Calculated properties

With r2SCAN, we obtain for the Ga4Mn (411) surface (Im-3m, #229) a surface energy of 1.24 J/m².
With r2SCAN, we obtain for the (211) surface of Co2TiGe (Fm-3m) a surface energy of 2.48 J/m².
Calculations on the BeCd2MgS4 (332) surface (C2221, #20) with r2SCAN yield a surface energy of 0.46 J/m².
With r2SCAN, we obtain for the Al7CuAg7BTe16 (100) surface (P2, #3) a surface energy of 0.21 J/m².